SrCoAl4 (Pmma) | r2SCAN | R(450 nm) 53 % | R(550 nm) 54 % | R(633 nm) 55 % | R(650 nm) 55 %
Ac2MgGa7 (P-4m2) | r2SCAN | R(450 nm) 63 % | R(550 nm) 61 % | R(633 nm) 61 % | R(650 nm) 62 %
SrLaPt8B2 (P6/mmm) | r2SCAN | R(450 nm) 54 % | R(550 nm) 57 % | R(633 nm) 61 % | R(650 nm) 60 %
La2Ag6Zn3 (P-62m) | r2SCAN | R(450 nm) 57 % | R(550 nm) 63 % | R(633 nm) 67 % | R(650 nm) 69 %
Sc3PtGa3Ge2 (P-62m) | r2SCAN | R(450 nm) 55 % | R(550 nm) 53 % | R(633 nm) 51 % | R(650 nm) 50 %
LaSc5Al4 (P4/mmm) | r2SCAN | R(450 nm) 58 % | R(550 nm) 62 % | R(633 nm) 62 % | R(650 nm) 62 %
PtAuZn2 (I4/mmm) | r2SCAN | R(450 nm) 44 % | R(550 nm) 55 % | R(633 nm) 68 % | R(650 nm) 70 %
ordered PtGe0.5Si0.5 (P2_1/m) | r2SCAN | R(450 nm) 51 % | R(550 nm) 45 % | R(633 nm) 44 % | R(650 nm) 44 %
TmNi4Au (F-43m) | r2SCAN | R(450 nm) 59 % | R(550 nm) 65 % | R(633 nm) 66 % | R(650 nm) 66 %
ThRhSi3 (I4mm) | r2SCAN | R(450 nm) 51 % | R(550 nm) 55 % | R(633 nm) 53 % | R(650 nm) 53 %
SrAu8Zn4 (I4/mmm) | r2SCAN | R(450 nm) 72 % | R(550 nm) 78 % | R(633 nm) 79 % | R(650 nm) 79 %
V6SiP (Pm-3) | r2SCAN | R(450 nm) 60 % | R(550 nm) 61 % | R(633 nm) 60 % | R(650 nm) 59 %
Ba3Co4Si16 (I4/mmm) | r2SCAN | R(450 nm) 51 % | R(550 nm) 53 % | R(633 nm) 52 % | R(650 nm) 52 %
ordered Hf0.5Ti0.5Al (P4/mmm) | r2SCAN | R(450 nm) 47 % | R(550 nm) 48 % | R(633 nm) 52 % | R(650 nm) 52 %
Y4MgAl3 (P4/mmm) | r2SCAN | R(450 nm) 57 % | R(550 nm) 59 % | R(633 nm) 61 % | R(650 nm) 61 %
Au2AgGa (P4/mmm) | r2SCAN | R(450 nm) 72 % | R(550 nm) 74 % | R(633 nm) 75 % | R(650 nm) 76 %